First-principles data

We ran PET-OMat-S (machine-learned potential) on RuIr [Cmmm] and found that its energy of formation is 0.43 eV/atom. When Mn₂In₃Pb₂ [Pnma] is calculated with PBE, the energy of formation is 0.22 eV/atom. We ran PBE on K₂CuFeCl₆ [P4/mmm] and found that its energy of formation is -1.20 eV/atom. We ran PBE on Mo6TlTe8 [R-3] (remark: doubtful: it includes the strain energy of another functional's geometry) and found that its energy of formation is -0.25 eV/atom. We ran PBE+U on Mn₆ZrO₈ [R3̄m] and found that its energy of formation is -2.29 eV/atom. We ran PBE on Sn2SiGeO8 [Immm] and found that its energy of formation is -1.79 eV/atom. When TaWPt₂Te₈ [P2/m] is calculated with PBEsol, the energy of formation is -0.13 eV/atom. When CuCd₄As₃ [P6̄m2] is calculated with PBE+D3 (remark: doubtful: it includes the strain energy of another functional's geometry), the energy of formation is 0.10 eV/atom.